Compound & Functional & d$_{TS}$(ad–Ir), shortest, lowest-barrier hop [Å] & Height above the topmost atom of the clean surface at the saddle point of the lowest-barrier hop [Å] & q$_{Bader}$ at the saddle point of the easiest hop [e] & abs(μ$_{spin}$) on the adatom (Hirshfeld, easiest-hop saddle) [μ_B] \\
\hline
Pt/Ir(100) (single adatom) & r2SCAN+rVV10 & 2.43 & 1.97 & -0.18 & 0.00 \\